## Cu2CTe3 in P3121
r2SCAN+rVV10 results
density: 5.72 g/cm³
energy above competing phases: 317 meV/atom
cohesive energy: 3.64 eV/atom
states at Fermi level: 0.47 per eV per atom

## Nb3N4 in P-31m
r2SCAN results
density: 6.88 g/cm³
energy above competing phases: 105 meV/atom
cohesive energy: 6.60 eV/atom
states at Fermi level: 0.37 per eV per atom